Calculated properties

Task: estimate the r2SCAN meta-GGA result for a (11-1) slab of Pt4BaAs6 (#15) (terminated by half a plane of Ba, with As beneath).
Answer: workfunction 4.06 eV

Task: estimate the r²SCAN+rVV10 result for a (0001) slab of In4MnMgSe8 (#160) (In-terminated, with 4 Se beneath).
Answer: workfunction 6.21 eV

Task: estimate the r2SCAN meta-GGA result for a (010) slab of Ti3SiO (#63) (Ti-terminated, with 2 O beneath).
Answer: workfunction 2.99 eV

Q: What does r2SCAN meta-GGA give for a (10-11) slab of In2AuPt (#164) (terminated by half a plane of Pt, with In beneath)?
A: The workfunction is 4.42 eV.

Q: What does r2SCAN meta-GGA give for a (100) slab of ZnPd3Sc4 (#123) (Pd3Zn-terminated, with 4 Sc beneath)?
A: The workfunction is 4.33 eV.

Task: estimate the r2SCAN meta-GGA result for a (210) slab of CuBaSi (#198) (Cu-terminated, with Cu and Si beneath).
Answer: workfunction 2.95 eV

Q: What does r2SCAN meta-GGA give for the (101) surface of MnPd5S (P4/mmm) (ending in Pd over Pd and Pd)?
A: The workfunction is 4.41 eV.

Q: What does r2SCAN meta-GGA give for a (0001) slab of Fe6Si (#166) (Fe-terminated, with Fe, Fe, Fe and Fe beneath)?
A: The workfunction is 3.64 eV.

Task: estimate the r2SCAN meta-GGA result for a (001) slab of ordered W0.25Mo0.75 (#123) (Mo-terminated, with Mo and W beneath).
Answer: workfunction 3.77 eV

Task: estimate the r2SCAN meta-GGA result for a (10-10) slab of TaLiO2 (#194) (terminated by Ta (out of TaO2), with 2 O (out of TaO2) and 2 Li beneath).
Answer: workfunction 3.53 eV

Q: What does r2SCAN meta-GGA give for a (110) slab of Ni8Fe (#139) (terminated by 3 Ni, with FeNi2 beneath)?
A: The workfunction is 4.78 eV.

Q: What does r2SCAN meta-GGA give for the (10-11) surface of YIr3 (R-3m) (ending in half a plane of Y over Ir)?
A: The workfunction is 3.40 eV.

Q: What does r2SCAN meta-GGA give for the (01-12) surface of SrCa3Mg8 (R3m) (ending in 6 Mg over SrCa)?
A: The workfunction is 3.78 eV.

Task: estimate the r2SCAN meta-GGA result for a (110) slab of InCu2Tm2 (#127) (terminated by half a plane of In, with Tm beneath).
Answer: workfunction 3.94 eV

Task: estimate the r2SCAN meta-GGA result for a (10-10) slab of In2Pd4YCa (#187) (CaPd2-terminated, with YPd2 beneath).
Answer: workfunction 3.41 eV

Task: estimate the r2SCAN meta-GGA result for a (100) slab of Al2AuSr (#63) (Al2AuSr-terminated, with Al2AuSr beneath).
Answer: workfunction 3.99 eV

Q: What does r2SCAN meta-GGA give for the (111) surface of CoNi3Si8 (Pm-3m) (ending in 4 Si over CoNi3)?
A: The workfunction is 4.83 eV.

Task: estimate the r2SCAN meta-GGA result for a (10-12) slab of Ta5N6 (#193) (N-terminated, with Ta, N and Ta beneath).
Answer: workfunction 3.36 eV

Task: estimate the r2SCAN meta-GGA result for the (110) surface of NdP (Fm-3m) (ending in half a plane of NdP over NdP).
Answer: workfunction 3.85 eV

Task: estimate the r2SCAN meta-GGA result for a (110) slab of FeNb4P (#124) (terminated by half a plane of Nb, with Nb beneath).
Answer: workfunction 3.52 eV

Task: estimate the r2SCAN meta-GGA result for a (10-11) slab of In2AuNi (#164) (Ni-terminated, with In beneath).
Answer: workfunction 4.08 eV

Task: estimate the r2SCAN meta-GGA result for a (001) slab of SnZn5Nd2 (#63) (NdZnSn-terminated, with Zn beneath).
Answer: workfunction 3.66 eV

Task: estimate the r2SCAN meta-GGA result for the (101) surface of Sc4CN (P2/m) (ending in Sc over N).
Answer: workfunction 2.91 eV

Q: What does r2SCAN meta-GGA give for a (0001) slab of Rh3Sc3GeAs2 (#189) (Sc3Ge-terminated, with Rh3As2 beneath)?
A: The workfunction is 4.01 eV.

Q: What does r2SCAN meta-GGA give for a (31-1) slab of Ti2Sc2N3 (#12) (Ti-terminated, with Sc2N3 beneath)?
A: The workfunction is 3.05 eV.

Q: What does r2SCAN meta-GGA give for a (110) slab of V5SiB2 (#140) (terminated by half a plane of V, with V2Si2 beneath)?
A: The workfunction is 4.20 eV.

Q: What does r2SCAN meta-GGA give for the (011) surface of Ca2Cu2Ga (Immm) (ending in Ca over Cu)?
A: The workfunction is 2.54 eV.

Task: estimate the r2SCAN meta-GGA result for a (110) slab of AuPt4Ca (#216) (terminated by 2 Pt, with CaPt2Au beneath).
Answer: workfunction 5.16 eV

Q: What does r2SCAN meta-GGA give for the (210) surface of Co2B (Pnma) (ending in B over Co)?
A: The workfunction is 5.04 eV.

Task: estimate the r2SCAN meta-GGA result for a (101) slab of Al8Cu4Tb (#139) (terminated by half a plane of Al, with TbCu2Al2 beneath).
Answer: workfunction 4.12 eV

Q: What does r2SCAN meta-GGA give for a (110) slab of Ti3Sb (#223) (Sb-terminated, with Ti beneath)?
A: The workfunction is 4.49 eV.

Task: estimate the r2SCAN meta-GGA result for a (001) slab of GaPdHo (#62) (Ga-terminated, with Pd beneath).
Answer: workfunction 4.17 eV